DFT results

With RPBE//rev-vdW-DF2, we obtain for the bond scission of adsorbed CH2CH that gives CH2C* and H* on molybdenum (110) an activation barrier from the adsorbed reactant of 0.69 eV.

Calculations on the reaction CCHCHCCHC* → CHCCHCHC* + C* on Ru(10-11) with RPBE//rev-vdW-DF2 (remark: the barrier may be too low, as DFT didn't follow the whole path) yield an activation barrier from the adsorbed reactant of 1.30 eV.